Simulation summary

## C1 N1 Nb2 in #59, uniaxially strained by -2% along [001]
PBEsol results
volume: 10.7 Å³ per atom

## Cu2 Ge1 O6 Sn1 in #146
PBE results
volume: 11.0 Å³ per atom